Calculated properties

With PET-OMAD-S (machine-learned potential), we obtain for Hf2NbC2N in No. 156 a formation energy of -1.2 eV per atom.
With DFT-PBEsol, we obtain for A15 Ta3Sn a formation energy of -0.1 eV per atom.